Crystal, System, Theory, Remark, Formation energy with H2(g) as the reference state [eV], Adsorption energy relative to that on the clean surface (positive = destabilized) [eV]
"H adatom on F-precovered, Al-terminated RuAl(100) (14.9 F/nm²)", 1.07 nm² of surface per periodic cell, optB88-vdW//rev-vdW-DF2, the same calculation in rev-vdW-DF2 missed its lab check on clean surfaces; the surface itself rearranges, -0.38, -0.13